compound, system, theory, remark, result
gaseous BBr3(NCMe), name: (acetonitrile)tribromoboron, G0W0@ωB97X-D3(BJ)//ωB97X-D3(BJ), -, "binding energy of occupied level 7 counted down from the HOMO, degenerate levels counted once 15.3 eV; binding energy of occupied level 8 counted down from the HOMO, degenerate levels counted once 17.9 eV; binding energy of occupied level 9 counted down from the HOMO, degenerate levels counted once 18.7 eV"
gaseous SiH(NHtBu)2, name: bis(tert-butylamido)hydridosilicon, G0W0@ωB97X-D3(BJ)//ωB97X-D3(BJ), not checked against measurements, "binding energy of occupied level 7 counted down from the HOMO, degenerate levels counted once 12.5 eV; binding energy of occupied level 8 counted down from the HOMO, degenerate levels counted once 12.7 eV; binding energy of occupied level 9 counted down from the HOMO, degenerate levels counted once 13.1 eV; binding energy of occupied level 10 counted down from the HOMO, degenerate levels counted once 13.3 eV; binding energy of occupied level 11 counted down from the HOMO, degenerate levels counted once 13.7 eV; binding energy of occupied level 12 counted down from the HOMO, degenerate levels counted once 13.9 eV"
gaseous NbFCl, name: chlorofluoroniobium, G0W0@ωB97X-D3(BJ)//ωB97X-D3(BJ), not checked against measurements, "binding energy of occupied level 7 counted down from the HOMO, degenerate levels counted once 24.5 eV; binding energy of occupied level 8 counted down from the HOMO, degenerate levels counted once 35.4 eV"
gaseous InMe(SMe), name: (methanethiolato)(methyl)indium, G0W0@ωB97X-D3(BJ)//ωB97X-D3(BJ), not checked against measurements, "binding energy of occupied level 7 counted down from the HOMO, degenerate levels counted once 12.8 eV; binding energy of occupied level 8 counted down from the HOMO, degenerate levels counted once 13.1 eV; binding energy of occupied level 9 counted down from the HOMO, degenerate levels counted once 14.1 eV; binding energy of occupied level 10 counted down from the HOMO, degenerate levels counted once 14.8 eV; binding energy of occupied level 11 counted down from the HOMO, degenerate levels counted once 19.5 eV; binding energy of occupied level 12 counted down from the HOMO, degenerate levels counted once 21.8 eV"
gaseous VCl3(NiPr2), name: trichloro(diisopropylamido)vanadium, G0W0@ωB97X-D3(BJ)//ωB97X-D3(BJ), not checked against measurements, "binding energy of occupied level 7 counted down from the HOMO, degenerate levels counted once 11.8 eV; binding energy of occupied level 8 counted down from the HOMO, degenerate levels counted once 12.1 eV; binding energy of occupied level 9 counted down from the HOMO, degenerate levels counted once 12.2 eV; binding energy of occupied level 10 counted down from the HOMO, degenerate levels counted once 12.4 eV; binding energy of occupied level 11 counted down from the HOMO, degenerate levels counted once 12.7 eV; binding energy of occupied level 12 counted down from the HOMO, degenerate levels counted once 12.7 eV"
gaseous NbI5, name: niobium pentaiodide, G0W0@ωB97X-D3(BJ)//ωB97X-D3(BJ), not checked against measurements, "binding energy of occupied level 7 counted down from the HOMO, degenerate levels counted once 11.7 eV; binding energy of occupied level 8 counted down from the HOMO, degenerate levels counted once 11.9 eV; binding energy of occupied level 9 counted down from the HOMO, degenerate levels counted once 12.3 eV; binding energy of occupied level 10 counted down from the HOMO, degenerate levels counted once 20.7 eV; binding energy of occupied level 11 counted down from the HOMO, degenerate levels counted once 21.1 eV; binding energy of occupied level 12 counted down from the HOMO, degenerate levels counted once 21.6 eV"
gaseous TaO(OH), name: hydroxooxotantalum, G0W0@ωB97X-D3(BJ)//ωB97X-D3(BJ), not checked against measurements; spin-contaminated, "binding energy of occupied level 7 counted down from the HOMO, degenerate levels counted once 18.1 eV; binding energy of occupied level 8 counted down from the HOMO, degenerate levels counted once 27.5 eV; binding energy of occupied level 9 counted down from the HOMO, degenerate levels counted once 31.4 eV"
gaseous BH(OEt), name: ethoxohydridoboron, G0W0@ωB97X-D3(BJ)//ωB97X-D3(BJ), not checked against measurements, "binding energy of occupied level 7 counted down from the HOMO, degenerate levels counted once 14.3 eV; binding energy of occupied level 8 counted down from the HOMO, degenerate levels counted once 14.5 eV; binding energy of occupied level 9 counted down from the HOMO, degenerate levels counted once 14.8 eV; binding energy of occupied level 10 counted down from the HOMO, degenerate levels counted once 15.5 eV; binding energy of occupied level 11 counted down from the HOMO, degenerate levels counted once 16.9 eV; binding energy of occupied level 12 counted down from the HOMO, degenerate levels counted once 18.3 eV"
gaseous HfF4(OH2), name: aquatetrafluorohafnium, G0W0@ωB97X-D3(BJ)//ωB97X-D3(BJ), not checked against measurements, "binding energy of occupied level 7 counted down from the HOMO, degenerate levels counted once 21.3 eV; binding energy of occupied level 8 counted down from the HOMO, degenerate levels counted once 34.8 eV; binding energy of occupied level 9 counted down from the HOMO, degenerate levels counted once 35.7 eV"
gaseous GeF2Br2, name: dibromodifluorogermane, G0W0@ωB97X-D3(BJ)//ωB97X-D3(BJ), -, "binding energy of occupied level 7 counted down from the HOMO, degenerate levels counted once 16.4 eV; binding energy of occupied level 8 counted down from the HOMO, degenerate levels counted once 17.0 eV; binding energy of occupied level 9 counted down from the HOMO, degenerate levels counted once 19.6 eV"
gaseous Ge(CH2tBu)Cl3, name: trichloro(neopentyl)germane, G0W0@ωB97X-D3(BJ)//ωB97X-D3(BJ), -, "binding energy of occupied level 7 counted down from the HOMO, degenerate levels counted once 13.3 eV; binding energy of occupied level 8 counted down from the HOMO, degenerate levels counted once 13.6 eV; binding energy of occupied level 9 counted down from the HOMO, degenerate levels counted once 14.0 eV; binding energy of occupied level 10 counted down from the HOMO, degenerate levels counted once 14.4 eV; binding energy of occupied level 11 counted down from the HOMO, degenerate levels counted once 14.9 eV; binding energy of occupied level 12 counted down from the HOMO, degenerate levels counted once 15.5 eV"
gaseous TiHCl2, name: dichlorohydridotitanium, G0W0@ωB97X-D3(BJ)//ωB97X-D3(BJ), not checked against measurements, "binding energy of occupied level 7 counted down from the HOMO, degenerate levels counted once 13.1 eV; binding energy of occupied level 8 counted down from the HOMO, degenerate levels counted once 13.7 eV; binding energy of occupied level 9 counted down from the HOMO, degenerate levels counted once 13.8 eV; binding energy of occupied level 10 counted down from the HOMO, degenerate levels counted once 24.7 eV"
gaseous BCl2(NMe2), name: dichloro(dimethylamino)borane, G0W0@ωB97X-D3(BJ)//ωB97X-D3(BJ), -, "binding energy of occupied level 7 counted down from the HOMO, degenerate levels counted once 14.0 eV; binding energy of occupied level 8 counted down from the HOMO, degenerate levels counted once 14.0 eV; binding energy of occupied level 9 counted down from the HOMO, degenerate levels counted once 14.6 eV; binding energy of occupied level 10 counted down from the HOMO, degenerate levels counted once 16.0 eV; binding energy of occupied level 11 counted down from the HOMO, degenerate levels counted once 16.3 eV; binding energy of occupied level 12 counted down from the HOMO, degenerate levels counted once 16.4 eV"
gaseous TiClBr3, name: tribromochlorotitanium, G0W0@ωB97X-D3(BJ)//ωB97X-D3(BJ), not checked against measurements, "binding energy of occupied level 7 counted down from the HOMO, degenerate levels counted once 13.7 eV; binding energy of occupied level 8 counted down from the HOMO, degenerate levels counted once 24.4 eV; binding energy of occupied level 9 counted down from the HOMO, degenerate levels counted once 25.2 eV"